Crystal; Symmetry; Method; Result; measured
RbTaTeO6; Imma; r2SCAN meta-GGA; "mass per unit volume 5.99 g/cm^3; energy relative to competing phases -80 meV per atom; cohesion energy 5.26 eV per atom"; -
Fe4O9W; No. 2; r²SCAN+U; "mass per unit volume 6.11 g/cm^3; energy relative to competing phases 44 meV per atom"; -
BiSbSr4Te; No. 24; r²SCAN+rVV10; "mass per unit volume 5.37 g/cm^3; energy relative to competing phases 1 meV per atom; cohesion energy 3.69 eV per atom"; -
KFe(SeO3)2; R-3; r²SCAN+U; "mass per unit volume 3.76 g/cm^3; energy relative to competing phases 35 meV per atom"; -
NaNiO4V; No. 148; r2SCAN meta-GGA; "mass per unit volume 3.50 g/cm^3; energy relative to competing phases -3 meV per atom; cohesion energy 5.23 eV per atom"; -
BaHgS2; No. 140; DFT (PBEsol); "mass per unit volume 6.90 g/cm^3; energy relative to competing phases 84 meV per atom"; BaHgS2 (Pmc21): density 5.92 g/cm³ (measured density)
CsPrCdS3; Cmcm; r²SCAN+rVV10; mass per unit volume 4.46 g/cm^3; -
half-Heusler PtSbSc; -; DFT (PBEsol); "mass per unit volume 9.56 g/cm^3; energy relative to competing phases -235 meV per atom"; -
BiSe2Tl; No. 166; r²SCAN+rVV10; "mass per unit volume 7.99 g/cm^3; energy relative to competing phases 14 meV per atom; cohesion energy 3.07 eV per atom"; -
Br4H4LiNZn; No. 33; r2SCAN meta-GGA; "mass per unit volume 2.87 g/cm^3; energy relative to competing phases 0 meV per atom; cohesion energy 2.96 eV per atom"; -
AsBrGaH; No. 156; r²SCAN+rVV10; "mass per unit volume 4.16 g/cm^3; cohesion energy 2.91 eV per atom"; -
LiBaYCd3Sb4; P21/m; r2SCAN meta-GGA; "mass per unit volume 5.90 g/cm^3; energy relative to competing phases 32 meV per atom; cohesion energy 2.85 eV per atom"; -
Hf6MgN8; No. 225; r2SCAN meta-GGA; "mass per unit volume 11.28 g/cm^3; energy relative to competing phases 67 meV per atom; cohesion energy 6.99 eV per atom; density of states at the Fermi level 0.12 per eV per atom"; -
Cd3In; Cmcm; r²SCAN+rVV10; "mass per unit volume 8.23 g/cm^3; energy relative to competing phases 27 meV per atom; cohesion energy 1.63 eV per atom; density of states at the Fermi level 0.27 per eV per atom"; -
CuIn7Se10; No. 1; r2SCAN meta-GGA; "mass per unit volume 5.09 g/cm^3; energy relative to competing phases 39 meV per atom; cohesion energy 3.18 eV per atom"; -
Cs3F6Sb; No. 146; r²SCAN+rVV10; "mass per unit volume 4.63 g/cm^3; energy relative to competing phases 55 meV per atom; cohesion energy 3.86 eV per atom"; -
Ag3SeS2; I-4m2; r2SCAN meta-GGA; "mass per unit volume 5.49 g/cm^3; energy relative to competing phases 214 meV per atom; cohesion energy 2.72 eV per atom; density of states at the Fermi level 0.91 per eV per atom"; -
Cu3NbS2Te2; No. 35; r2SCAN meta-GGA; "mass per unit volume 5.33 g/cm^3; energy relative to competing phases 15 meV per atom; cohesion energy 4.11 eV per atom"; -
LiNaTe2Zn; No. 156; r2SCAN meta-GGA; "mass per unit volume 4.44 g/cm^3; energy relative to competing phases 15 meV per atom; cohesion energy 2.65 eV per atom"; -
GaHfIr2; No. 225; DFT (PBEsol); "mass per unit volume 16.91 g/cm^3; energy relative to competing phases 123 meV per atom; density of states at the Fermi level 1.24 per eV per atom"; -
Ag3O2Rb6; No. 164; rev-vdW-DF2; "mass per unit volume 3.89 g/cm^3; density of states at the Fermi level 0.30 per eV per atom"; -
AlF5Fe; No. 63; r²SCAN+U; "mass per unit volume 3.60 g/cm^3; energy relative to competing phases 15 meV per atom"; -
As5Pd4Pt16Se11; No. 1; r2SCAN meta-GGA; "mass per unit volume 11.85 g/cm^3; cohesion energy 4.51 eV per atom"; -
Cd2Mg6S7Se; No. 156; r2SCAN meta-GGA; "mass per unit volume 2.95 g/cm^3; energy relative to competing phases 28 meV per atom; cohesion energy 3.65 eV per atom"; -
RaLa2ZnTe5; I4/mcm; r2SCAN meta-GGA; "mass per unit volume 6.52 g/cm^3; energy relative to competing phases 29 meV per atom; cohesion energy 4.05 eV per atom"; -
FeMn2O3; No. 12; r²SCAN+U; "mass per unit volume 5.51 g/cm^3; energy relative to competing phases 15 meV per atom"; -
In2N4SnZn; No. 31; r²SCAN+rVV10; "mass per unit volume 6.78 g/cm^3; energy relative to competing phases 6 meV per atom; cohesion energy 3.85 eV per atom"; -
CoLi2Si3; No. 194; r2SCAN meta-GGA; "mass per unit volume 3.34 g/cm^3; energy relative to competing phases 39 meV per atom; cohesion energy 3.94 eV per atom; density of states at the Fermi level 0.28 per eV per atom"; -
CHOF3; No. 36; r²SCAN+rVV10; "mass per unit volume 2.28 g/cm^3; energy relative to competing phases 58 meV per atom; cohesion energy 4.29 eV per atom"; -
K2SrMo2O8; R-3m; r²SCAN+rVV10; "mass per unit volume 3.86 g/cm^3; cohesion energy 5.48 eV per atom"; -
LiS2Y; No. 166; r2SCAN meta-GGA; "mass per unit volume 3.25 g/cm^3; energy relative to competing phases -46 meV per atom; cohesion energy 5.02 eV per atom"; -
AgAs4GaSi2; No. 7; r2SCAN meta-GGA; "mass per unit volume 4.96 g/cm^3; energy relative to competing phases 50 meV per atom; cohesion energy 3.45 eV per atom"; -